Crystal, Case, Method, Remark, ¹H isotropic hyperfine coupling constant [MHz], A_min(¹H) (hyperfine principal value of smallest magnitude) [MHz], ¹H hyperfine coupling tensor principal component (intermediate in magnitude) [MHz], ¹H hyperfine coupling tensor principal component (largest in magnitude) [MHz]
amorphous InGaZnO4, "H atom (neighbours Ga at 1.66 Å (which has 3 O), Zn at 1.96 Å (2 O), Zn at 2.04 Å (4 O); nearest O at 2.66 and 2.67 Å) at an O vacancy holding one H (charge 0; as H on metal; the missing O was bonded to 1 Ga and 2 Zn; nearest metals Zn at 1.9 Å, Ga at 1.9 Å, Zn at 2.2 Å, Ga at 2.8 Å and Zn at 2.9 Å)", HSE06 on r2SCAN geometries, not checked against measurements; a learned potential made the glass; the structure isn't a minimum in HSE06; this form is never the stable one in HSE06, 48.4, 41.9, 43.0, 60.4
amorphous Ga2O3 (a-Ga2O3), "H atom (neighbours Ga at 1.54 Å (which has 3 O), Ga at 1.93 Å (4 O); nearest O at 2.38 and 2.50 Å) at an O vacancy holding one H (charge 0; as H on metal; the missing O was bonded to 3 Ga; nearest metals Ga at 1.4 Å, Ga at 1.8 Å, Ga at 2.6 Å, Ga at 3.4 Å and Ga at 3.5 Å)", HSE06 on r2SCAN geometries, not checked against measurements; a learned potential made the glass; this form is never the stable one in HSE06, 2.6, 0.9, 1.3, 5.6
a-In–Ga–Zn–O with cation ratio In:Ga:Zn = 1:3:6, "H atom (neighbours Ga at 1.78 Å (which has 5 O); nearest O at 2.40 and 2.46 Å) with the most spin in its sphere at interstitial H (charge 0; as H on metal; nearest metals Ga at 1.8 Å, Ga at 2.5 Å, Zn at 2.7 Å, Zn at 3.1 Å and Zn at 3.3 Å)", DFT (r2SCAN), a learned potential made the glass; this form is never the stable one in HSE06, 903, 900, 902, 908
amorphous In-Zn mixed oxide with a molar In-to-Zn ratio of 1:2, "H atom (neighbours Zn at 1.64 Å (which has 3 O), In at 2.10 Å (4 O); nearest O at 2.50 and 2.54 Å) with the most spin in its sphere at an O vacancy holding two H (charge +1; as two H on metals; the missing O was bonded to 1 In and 3 Zn; nearest metals Zn at 1.7 Å, In at 1.9 Å, Zn at 2.2 Å, Zn at 2.7 Å and In at 3.2 Å)", DFT (r2SCAN), a learned potential made the glass; this form is never the stable one in HSE06, 514, 513, 514, 514